Simulation summary

Q: What does RPBE give for trivalent Si center back-bonded to two Si atoms and one O atom near the Si(001)/HfO2 interface (0.4 Å into the Si from interface 1, the upper (001) face of Si against HfO2, total charge 0, reaction: Si• + NH3 → Si-NH2 + H) (remark: one path at one site in one model; the bonds that change differ from those named; the released atom ends up bonded, not free; the products have a lower arrangement; not checked against measurements)?
A: The energy of the final state relative to the neutral dangling bond alone and NH3 in the gas is 1.01 eV.

Q: What does DFT-HSE06 give for a Si dangling bond (backed by two Si and one Ge, a centre of the Pb family) near the interface of SiO2/Si0.5Ge0.5(001) interface with the Si0.5Ge0.5 strained to Si (0.9 Å into the Si0.5Ge0.5 from interface 1, total charge 0, reaction: Si• + NH3 → Si-NH2 + H) (remark: one path at one site in one model; the bonds that change differ from those named; the released atom ends up bonded, not free; may include a change elsewhere in the stack; the products have a lower arrangement; not checked against measurements)?
A: The energy of the final state relative to the neutral dangling bond alone and NH3 in the gas is 0.21 eV.

Task: estimate the LC-ωPBE result for a Si dangling bond (backed by three O) near the interface of SiO2 on Si0.75Ge0.25(001) strained to Si (3.6 Å into the amorphous SiO2 from interface 2, total charge 0, reaction: Si• + NH3 → Si-NH2 + H) (remark: one path at one site in one model; the bonds that change differ from those named; the products have a lower arrangement; not checked against measurements).
Answer: energy of the final state relative to the neutral dangling bond alone and NH3 in the gas -0.12 eV